When tetragonal AuAg₃Zr₄ (space group P4mm, No. 99) is calculated with r2SCAN, the mean Bader basin volume (Zr) is 18.4 Å³, the mean Bader basin volume (Ag) is 20.7 Å³ and the mean Bader basin volume (Au) is 24.0 Å³.